4H-SiC in P6$_{3}$mc, no. 186, carbon vacancy complexed with vanadium on the silicon site, 4H polytype, charge +1, spin 1, on the hexagonal site of C and the hexagonal site of Si, about C3v symmetry, nucleus: C with 3 Si at 1.86 to 1.89 Å and 1 V at 2.01 Å, 2.01 Å from the atom with the most spin, mean of 3 alike / HSE / ¹³C Fermi contact term a: -15.1 MHz / dipolar ¹³C hyperfine coupling constant T (A∥ = a$_{iso}$ + 2T): 0.33 MHz / site spin magnetisation (Voronoi-cell integration): -0.029 electrons / integrated s spin density inside the atomic PAW sphere: -0.005 electrons / local p-channel spin population (PAW-sphere projection): -0.031 electrons
cubic diamond (C), tin–vacancy pair, charge +1, spin 1/2, about C2h symmetry, nucleus: C with 4 C at 1.52 to 1.55 Å, 2.41 Å from the atom with the most spin, mean of 4 alike / PBEsol on HSE06 geometries (remark: not a gapped ground state in this method) / ¹³C Fermi contact term a: 6.31 MHz / dipolar ¹³C hyperfine coupling constant T (A∥ = a$_{iso}$ + 2T): 1.95 MHz / site spin magnetisation (Voronoi-cell integration): 0.013 electrons